{"formula": "CdIn₂Te₄", "sg": "P1, triclinic", "xc": "DFT-LDA", "remark": "doubtful: it includes the strain energy of another functional's geometry", "energy relative to the I-4 order [meV/atom]": 10.74}